CaLaCu in Cmcm, on the lattice of CaLaNi / SevenNet-l3i5 (machine-learned potential) (remark: without LO-TO splitting) / ω_max(Γ): 170 cm^-1